Within r2SCAN ΔSCF on r2SCAN+rVV10 geometries, an N atom (in C2H6N; bonded to 2 C, and to Si of the surface) of reacted Mo(NMe2)4 (split into C6H18MoN3 (on O) and C2H6N (on Si)) on dried a-SiO2 with strained, exposed Si atoms and 1.4 free OH groups per nm² (0.69 nm⁻² coverage) (remark: its lab check passed, but had no case like this; one small patch, and a learned potential made the glass; the surface is metastable, as it has a lower form; other products may be lower) is found to have a core-level N 1s binding energy (from the vacuum level of the adsorbate-free surface, calibrated to one measured line) of 404.11 eV.
A surface N atom (bonded to 3 Si, and to Hf of the adsorbate; 1.2 Å below the adsorbate-free surface's top heavy atom) beside the adsorbed product of the step N-H* + N-Hf(NMe2)3* → (N)2Hf(NMe2)2* + HNMe2 (earlier: Hf(NMe2)4 binds at N-H and loses NMe2 as HNMe2) on (0001) face of beta-Si3N4 bearing 6.0 NH2 and 6.0 NH species per square nanometre (0.67 nm⁻² coverage) was studied in PBEsol ΔSCF on r2SCAN+rVV10 geometries (remark: its lab check passed, but had no case like this; the product may have lower forms), where its core-level N 1s binding energy (from the vacuum level of the adsorbate-free surface, calibrated to one measured line) equals 400.87 eV and its core-level N 1s binding-energy shift (relative to the substrate's own line) equals 0.32 eV.